Computed values

When Ru2BC3 (Fmm2) is calculated with LDA (remark: doubtful: the cell and its end members may not have kept one structure), the energy relative to the composition-weighted average of RuB2 and RuC2 in their Pmmn forms is 79.38 meV per atom.

When Ru2B3C (Fmm2) is calculated with RPA@r2SCAN (remark: doubtful: it includes the strain energy of another functional's geometry), the energy relative to the composition-weighted average of RuB2 and RuC2 in their Pmmn forms is 144.2 meV per atom.